Simulation summary

Calculations on a Zn atom (neighbours O at 1.96, 1.97, 2.15 and 2.44 Å; H at 1.68 Å; nearest metal Zn at 2.50 Å; 1.68 Å from the defect) at interstitial H (charge -1; as H on metal; nearest metals Zn at 1.7 Å, Zn at 1.8 Å, Zn at 2.9 Å, In at 3.0 Å and Ga at 3.6 Å) in amorphous InGaZnO4 of low density (5.24 g/cm³) with LAK ΔSCF on r2SCAN geometries (remark: not checked against measurements; a learned potential made the glass; usually not the lowest form at this charge; includes a lasting rearrangement of the glass; without the cell's charged background, about 0.2 eV higher per unit of positive charge) yield a Zn 2p XPS binding energy shift vs. the mean over Zn atoms in the defect-free film of 0.14 eV.

With HSE06 ΔSCF on r2SCAN geometries, we obtain for a Zn atom (with a share of the trapped electrons; neighbours O at 1.96 and 1.97 Å; nearest metal Zn at 2.42 Å; 1.66 Å from the defect) at an O vacancy holding one H (charge -1; as H on metal; the missing O was bonded to 4 Zn; nearest metals Zn at 1.5 Å, Zn at 1.7 Å, In at 2.1 Å, Zn at 2.7 Å and Zn at 3.3 Å) in a-In–Ga–Zn–O with cation ratio In:Ga:Zn = 1:1:4 (remark: not checked against measurements; a learned potential made the glass; it may ionize in a larger cell; metals trap two of the electrons, and in HSE06 such forms are almost never as stable as charge +1; without the cell's charged background, about 0.2 eV higher per unit of positive charge) a Zn 2p XPS binding energy shift vs. the mean over Zn atoms in the defect-free film of -0.24 eV.

Calculations on a Zn atom (with a share of the trapped electrons; neighbours O at 1.90, 1.94 and 1.99 Å; nearest metal In at 2.66 Å; 2.36 Å from the defect) at interstitial H (charge -1; as a hydroxyl; nearest metals Zn at 2.4 Å, Zn at 2.4 Å, In at 2.5 Å, In at 2.6 Å and Zn at 3.4 Å) in amorphous In-Zn oxide (In:Zn = 1:3) with r2SCAN ΔSCF (remark: not checked against measurements; a learned potential made the glass; it may ionize in a larger cell; metals trap two of the electrons, and in HSE06 such forms are almost never as stable as charge +1; without the cell's charged background, about 0.2 eV higher per unit of positive charge) yield a Zn 2p XPS binding energy shift vs. the mean over Zn atoms in the defect-free film of -0.40 eV.

With LAK ΔSCF on r2SCAN geometries, we obtain for a Zn atom (with a share of the trapped electrons; neighbours O at 1.91 and 1.97 Å; nearest metal In at 2.61 Å; 3.76 Å from the defect) at interstitial H (charge -1; as a hydroxyl; nearest metals Zn at 2.4 Å, Zn at 2.4 Å, Zn at 2.6 Å, Ga at 2.7 Å and Ga at 2.8 Å) in a-In–Ga–Zn–O with cation ratio In:Ga:Zn = 1:3:6 (remark: not checked against measurements; a learned potential made the glass; metals trap two of the electrons, and in HSE06 such forms are almost never as stable as charge +1; includes a lasting rearrangement of the glass; without the cell's charged background, about 0.2 eV higher per unit of positive charge) a Zn 2p XPS binding energy shift vs. the mean over Zn atoms in the defect-free film of 0.29 eV.